Simulation summary

When a Pt(Si) center in diamond cubic silicon in No. 227 (charge -1, spin 1/2, about C1 symmetry, nucleus: Si with 1 Pt at 2.32 Å and 3 Si at 2.34 to 2.40 Å, 2.32 Å from the atom with the most spin) is calculated with DD-PBE0 on HSE06 geometries (remark: not the lowest state that a search found; the ground state is unsure), the atomic spin population (Voronoi partitioning) is 0.111 electrons.
We ran r2SCAN on HSE06 geometries on a Zn(Si) center in 4H-silicon carbide (4H polytype, charge 0, spin 1, on the hexagonal site of Si, about Cs symmetry, nucleus: Si with 4 C at 1.87 to 1.90 Å, 1.87 Å from the atom with the most spin) and found that its atomic spin population (Voronoi partitioning) is 0.006 electrons.